HSE06 run on vacant O site near the boundary between non-crystalline Al2O3 and non-crystalline SiO2, at a depth of 1.2 Å in amorphous Al2O3 from interface 2, 2-fold coordinated by Al (remark: one site in one model; this method missed its lab check) finished: isotropic HFCC (27Al) of the atom with the largest spin population, charge state +1 = 458.5 MHz
HSE06 run on vacant O site near the boundary between non-crystalline Al2O3 and non-crystalline InGaZnO4, at a depth of 1.4 Å in amorphous Al2O3 from interface 2, 3-fold coordinated by Al (remark: one site in one model; this method missed its lab check) finished: isotropic HFCC (27Al) of the atom with the largest spin population, charge state +1 = 315.7 MHz